DFT results

SevenNet-0 (machine-learned potential) predicts that a neutral O vacancy (next to 2 Hf and 1 Sn) in SnHfO4 (Cmmm) (24-atom cell, from the pure elements) has a ΔEf of 5.05 eV.